Y2AlInO6 (Cm, monoclinic), -1% biaxial strain in the (100) plane; N12-SX; calculated smallest direct gap 4.731 eV